We ran HSE06 on Al–VO pair (threefold O site) in 5-nm-thick HfO2 on 3.6-nm-thick SiO2 and found that its binding energy (BE) is 1.31 eV.

We ran PySCF (PBE0-D3 in an embedded cluster) on CH4 on Ca in MgO(001) at +2% strain and found that its binding energy (BE) is 0.153 eV.

We ran VASP (PBE-D3) on −2%-strained NaF(001) with adsorbed H2O and found that its binding energy (BE) is 0.378 eV.